DFT results

| Compound | Case | Functional | Remark | Result |
|---|---|---|---|---|
| reaction CH4* → CH3* + H* on Al-terminated RuAl(100) precovered with 5.6 CH3 per nm² | slab cell with a surface area of 1.07 nm² | rev-vdW-DF2 | this method missed its lab check on clean surfaces' barriers; the layer rearranges into a higher form than its reference, and a lower one may exist | reverse activation barrier from the separately adsorbed products 1.08 eV |
| reaction Mo(CH2CHCH2)Cp(CO)2* → Mo(CH2CHCH2)Cp(CO)* + CO* on Mo(110) precovered with 4.6 H per nm² | slab cell with a surface area of 1.75 nm² | harmonic transition-state theory on RPBE//rev-vdW-DF2 | may be too fast, as any rise to the separated fragments isn't counted | log10 of the reactive sticking probability at 300 °C, assuming no blocking by the layer 0.0 |